crystal  system  method  ΔH_f [eV per atom]
ordered GeTe0.5Se0.5  two-dimensional (2D) nanosheet  PBE  -0.11